Simulation summary

Within PBEsol + dilute-defect thermodynamics, HfSi2 (Cmcm) (0.2 at.% Hf-rich) (remark: the same calculation in r2SCAN missed its lab check on diffusion in compounds) is found to have an Ea^eff (V_Si, a axis, 300 °C), formation + migration of 1.30 eV, an Arrhenius activation energy of Da for the Hf antisite-vacancy pair at 300 °C, including defect formation and migration of 2.15 eV and a total effective diffusion barrier (formation + migration) for Si_i along [100] at 300 °C of 5.13 eV.

An O atom (bonded to 3 In; to 4 In without the defect; 2.91 Å from the defect) at interstitial H (charge -1; as H on metal; nearest metals In at 2.0 Å, In at 2.0 Å, In at 2.8 Å, In at 2.9 Å and In at 3.0 Å) in a-InGaZnO (In:Ga:Zn = 3:1:1) was studied in LAK on r²SCAN geometries (remark: such values missed their lab check; a learned potential made the glass; usually not the lowest form at this charge; includes a lasting rearrangement of the glass), where its electric quadrupole coupling constant C_Q of the O-17 nucleus equals 5.77 MHz.

Within r²SCAN+rVV10, methoxo(methyl)bis(methylcyclopentadienyl)hafnium adsorbed on a full inhibitor layer of bis(dimethylamino)dimethylsilane (bound by SiMe2(NMe2)2 + H* → SiC4H12N* + C2H7N; 2.1 per nm²), less one molecule per cell, on amorphous SiO2 with 4.1×10¹⁴ OH/cm² (cell footprint 1.45 nm²) (remark: one patch of a glass that a learned potential made; the reference layer relaxed to a lower form; the slab has a lower form) is found to have a d_min(H_molecule–O_surface) of 2.42 Å, a z-position of the precursor Hf relative to the top heavy atom of the undisturbed layer of 0.6 Å and a sum of the Bader net atomic charges over the adsorbed molecule of 0.01 e.

Within LAK on r²SCAN geometries, an O atom (bonded to 1 In and 3 Ga; 3.91 Å from the defect) at an O vacancy holding two H (charge 0; as two H on metals; the missing O was bonded to 1 In, 2 Ga and 1 Zn; nearest metals Zn at 1.9 Å, Ga at 2.0 Å, In at 2.2 Å, Ga at 3.0 Å and Ga at 3.2 Å) in a-InGaZnO (In:Ga:Zn = 1:2:1) (remark: such values missed their lab check; a learned potential made the glass; includes a lasting rearrangement of the glass) is found to have an electric quadrupole coupling constant C_Q of the O-17 nucleus of 4.11 MHz.